When hexagonal Sc₃Pt₂Ga₃ (space group P-62m, no. 189) is calculated with r²SCAN, the quadrupole coupling size (Ga) is 26.8 MHz and the highest NQR line (Ga) is 13.8 MHz. When tetragonal Sc₃ZrCu₄ (space group P4/mmm, no. 123) is calculated with r²SCAN, the states at the Fermi level per eV per atom of its element (Sc 3d) is 0.74, the states at the Fermi level per eV per atom of its element (Zr 4d) is 1.04 and the states at the Fermi level per eV per atom of its element (Cu 3d) is 0.10. When K3LiHg2F9 (space group P-3m1) is calculated with r²SCAN, the formation energy is -2.29 eV per atom. We ran r2SCAN+rVV10 on orthorhombic C₂H₂AgN₇O₄ (space group P2₁2₁2₁, no. 19) and found that its mean Bader charge (Ag) is 0.75 e, its mean Bader charge (C) is 0.47 e, its mean Bader charge (O) is -0.55 e, its mean Bader charge (N) is 0.01 e and its mean Bader charge (H) is 0.23 e. We ran r2SCAN+U shifted to the HSE06 gap on monoclinic CeCoCr₂O₈ (space group Cm, no. 8) and found that its theoretical onset above band gap is 0.09 eV, its onset of direct absorption at 10 per μm is 2.02 eV, its direct absorption at 589 nm is 36 per μm and its efficiency of an ideal solar cell 0.5 μm thick by direct absorption is 17.7 %. When triclinic Ba₆Co₂₅S₂₇ (space group P-1, no. 2) is calculated with r²SCAN, the electron density of states mass is 4.3 m_e, the effective density of conduction states at 300 K is 2.2e+20 per cm³, the distance to the next conduction band of its spin is 0.00 eV, the distance to the conduction bottom of the other spin is 0.04 eV, the hole mass is 2.9 m_e and the hole density of states mass is 1.6 m_e. When monoclinic C₄H₈MnN₂O₆ (space group C2/c, no. 15) is calculated with r2SCAN+SOC, the magnetic anisotropy constant is 0.0073 MJ/m³ and the magnetic anisotropy energy is 0.0093 meV per magnetic atom. We ran r²SCAN on hexagonal Y₃HgCd₃Ga₂ (space group P-62m, no. 189) and found that its electrons per atom (filled shells, Y 4d) is 2.3, its band centre from the Fermi level (filled shells, Y 4d) is -1.80 eV, its electrons per atom (filled shells, Hg 5d) is 9.9, its band centre from the Fermi level (filled shells, Hg 5d) is -7.78 eV, its electrons per atom (filled shells, Cd 4d) is 9.9 and its band centre from the Fermi level (filled shells, Cd 4d) is -9.08 eV.